Compound	Space group	Method	E_f [eV/atom]
GeTcO4	P2_1/c	HSE06	-1.62